Computed values

When a neutral vanadium vacancy (Vac_V) (site 4 of 5) in MoV11 (Immm) (24-atom cell, Mo-rich) is calculated with HSE06 (remark: doubtful: it includes the strain energy of another functional's geometry), the E_f is 2.98 eV.
When Sr2Te3Se3 (Cm) is calculated with r2SCAN+rVV10, the electron effective mass is 0.55 mₑ.
We ran r2SCAN+D3(BJ) on Se substituting for I (2-fold site) in PoI4 (P-1) (1 in 24) and found that its a-axis lattice constant is 7.396 angstrom, its b-axis lattice constant is 8.137 angstrom, its lattice parameter c is 7.950 angstrom, its average distance from the impurity site to the 2 nearest atoms is 2.728 angstrom and its lattice volume change on a per-atom basis is -1.454 %.
When a substitutional titanium impurity at the gold site (TiAu) in Au2Nb (P6/mmm) (1 in 18) is calculated with PET-OMat-S (machine-learned potential), the substitution energy is 0.49 eV.
When AlGa6TiAs8 (P1) (close pair) is calculated with r2SCAN, the theoretical energy separation between the highest filled and lowest empty states is 0.172 eV.
We ran SevenNet-l3i5 (machine-learned potential) on Fe2GeO5 (Cmcm) and found that its bulk modulus B0 is 160 GPa.
When orthorhombic nickel monogermanide is calculated with rev-vdW-DF2 (remark: doubtful: it includes the strain energy of another functional's geometry), the enthalpy of formation is -0.32 eV atom⁻¹.
When SnNb4Se8 (F-43m) is calculated with r2SCAN, the enthalpy of formation is -0.88 eV atom⁻¹.
We ran PBEsol on NiCuF6 (R-3) and found that its DOS near EF (about ±0.2 eV) is 0.431 states/eV per atom, its spin polarization near EF is -99.70 %, its Voigt–Reuss–Hill shear modulus is 33.93 GPa, its aggregate Young's modulus Y (VRH) is 81.67 GPa, its elastic stiffness coefficient c11 is 77.16 GPa and its elastic stiffness coefficient c12 is 4.01 GPa.
We ran r2SCAN on a Zn3HgSTe3(010) slab (Amm2) (17.0 Å film) and found that its theoretical min. direct gap is 0.551 eV.
We ran r2SCAN on a ZnZr2Y(110) slab (P4mm) (4.6 Å film) and found that its mean distance to the closest neighbouring atom is 2.842 angstrom, its vertical distance between the film's topmost and bottommost nuclei is 2.594 angstrom and its shortest interatomic distance d_min is 2.727 angstrom.
We ran r2SCAN+SOC on the (11-20) surface of SrAu3 (R-3m) (11.7 Å film) and found that its theoretical energy gap is 0.00 eV.
When a neutral niobium vacancy (VNb) (site 1 of 2) in WNb2Se2Te4 (P3m1) (36-atom cell, from the pure elements) is calculated with PET-OMAD-S (machine-learned potential) (remark: doubtful: it includes the strain energy of another functional's geometry), the E_f is 2.71 eV.
When a substitutional copper impurity at the germanium site (CuGe) in L12 Fe3Ge (1 in 8) is calculated with PBEsol, the DOS near EF (about ±0.4 eV) is 0.767 states/eV per atom, the spin polarization near EF is -43.37 % and the maximum local spin moment is 2.256 μ_B.
When ZnNiGeO4 (Cmcm) is calculated with LDA (remark: not the ground state), the maximum local spin moment is 1.567 μ_B.
We ran r2SCAN+rVV10 on a MnY2AsO8(100) slab (I-4m2) (10.6 Å film) (remark: doubtful: it includes the strain energy of another functional's geometry) and found that its surface energy is 0.80 J/m².
When a substitutional cobalt impurity at the nickel site (CoNi) in NiBa3O4 (R-3c) (1 in 4) is calculated with HSE06 (remark: doubtful: it includes the strain energy of another functional's geometry), the substitution energy is -0.43 eV.
We ran PBEsol on a Zn2Rh2Ba(100) slab (I4/mmm) (6.7 Å film) and found that its surface energy is 1.15 J/m².
When a substitutional ruthenium impurity at the iron site (RuFe) in Al2Ir2Fe2TiZr (P-4m2) (1 in 8) is calculated with r2SCAN+rVV10, the substitution energy is -1.17 eV.
When a neutral interstitial carbon atom (C_i) in PtCoMo6 (P4/mmm) (32-atom cell) is calculated with HSE06, the DOS near EF (about ±0.4 eV) is 0.725 states/eV per atom.
When a neutral hafnium vacancy (VHf) (site 3 of 4) in SnHf4Se9Te (Cm) (30-atom cell, from the pure elements) is calculated with PET-OMat-S+D3(BJ) (machine-learned potential) (remark: doubtful: the cell, or its vacuum, may be too small for this result), the E_f is 5.88 eV.
We ran PET-MAD-S 1.6 (machine-learned potential) on a BiSnCs(10-10) slab (P63mc) (15.8 Å film) and found that its surface energy is 0.42 J/m².
We ran PBEsol on NiCu6 (C2/m) and found that its theoretical energy gap is 0.00 eV.
When a substitutional cobalt impurity at the gold site (CoAu) in AgAuPdCa (I-4m2) (1 in 8) is calculated with r2SCAN, the a-axis lattice constant is 4.221 angstrom, the lattice parameter c is 8.360 angstrom, the average distance from the impurity site to the 12 nearest atoms is 2.933 angstrom and the lattice volume change on a per-atom basis is -0.449 %.